Calculated properties

Mg₃BiN in Pm-3m was studied in r2SCAN, where its shear modulus μ equals 62 GPa and its E equals 148 GPa.
Within r2SCAN, Os4ZnAl6Ge in P2 is found to have a shear modulus μ of 119 GPa and an E of 299 GPa.
SrCaPb₂O₆ in Pmn2₁ was studied in r2SCAN, where its shear modulus μ equals 57 GPa and its E equals 149 GPa.
Within r2SCAN, Sr₃Cu₂F₁₂ in Ia-3d is found to have a shear modulus μ of 23 GPa and an E of 59 GPa.
Within r2SCAN, AgPd₇S₈ in P2/m is found to have a shear modulus μ of 31 GPa and an E of 87 GPa.
ZnIn₆Al₂SnN₁₀ in P1 was studied in r2SCAN, where its shear modulus μ equals 69 GPa and its E equals 181 GPa.
Within r2SCAN, TiNb₄S₄ in P-1 is found to have a shear modulus μ of 74 GPa and an E of 187 GPa.
Within r2SCAN, PbGd₁₅O₂₄ in R-3 is found to have a shear modulus μ of 56 GPa and an E of 148 GPa.
Within r²SCAN+U, Li₄Mn₉O₂₀ in P-1 is found to have a shear modulus μ of 52 GPa and an E of 129 GPa.
Sr₉B₈O₂N₁₂S₅ in C2 was studied in r²SCAN+rVV10, where its shear modulus μ equals 33 GPa and its E equals 84 GPa.
TaVCo in Amm2 was studied in r2SCAN, where its shear modulus μ equals 84 GPa and its E equals 222 GPa.
ScTiSi in P4/nmm was studied in r2SCAN, where its shear modulus μ equals 60 GPa and its E equals 151 GPa.